Computed values

| Crystal | Case | Method | Remark | Result |
|---|---|---|---|---|
| thermal ALD of Rh on Rh(111) from RhH(CO)4, then O3, then H2 | doses: 10 Pa for 2 s then 100 Pa for 10 s then 100 Pa for 10 s, with 5 s purges | a mean-field microkinetic model on RPBE//rev-vdW-DF2 (worse than guessing on published processes) | this model missed its lab check; the model has no sink for the precursor's carbon, so any that stays limits growth; unlimited, CVD-like growth from an endless supply of gas | net Rh GPC at 100 °C 3200 atoms/nm²; net Rh GPC at 200 °C 160000 atoms/nm²; net Rh GPC at 300 °C 150000 atoms/nm²; net Rh GPC at 400 °C 140000 atoms/nm² |
| thermal ALD of RhSi on Si-terminated MnP-type RhSi(011) (axes b < a < c) from [RhCl(CO)2]2, then SiHCl3, then H2 | doses: 10 Pa for 2 s then 100 Pa for 10 s then 100 Pa for 10 s, with 5 s purges | a mean-field microkinetic model on RPBE//rev-vdW-DF2 (worse than guessing on published processes) | this model missed its lab check; growth from the precursor alone may be false; the model has no sink for the precursor's carbon, so any that stays limits growth; saturation is unsure, as dense layers rebuild the surface; no growth of RhSi; that may be false, as this functional puts deposition too far uphill; not yet steady | net Rh GPC at 100 °C 0.0059 atoms/nm²; net Si GPC at 100 °C 0.00 atoms/nm²; net Rh GPC at 200 °C 0.065 atoms/nm²; net Si GPC at 200 °C 0.036 atoms/nm² |